Computed values

| crystal | symmetry | case | method | result |
|---|---|---|---|---|
| Pt4Ta2Zr2SiGe3 | #6 | 1/1 superlattice | PBEsol | formation energy per atom -0.82 eV/atom |
| Cu2Ca2AsSb | #51 | - | PET-OMat-S (machine-learned potential) | shear modulus (VRH average) 37.14 GPa; Young's modulus E in the Hill approximation 91.65 GPa; Poisson's ratio (Hill) 0.234; polycrystalline longitudinal sound velocity 4.580 km/s; polycrystalline transverse sound velocity 2.699 km/s; Debye characteristic temperature from elastic data 318.1 K |
| Al4RhPd | #123 | 1/1 superlattice | r²SCAN | theoretical E_gap 0.00 eV |
| 4H-stannic sulfide | #186 | - | rev-vdW-DF2 | directional harmonic mean hole mass ⟨1/m_h*⟩⁻¹ 1.073 m0 |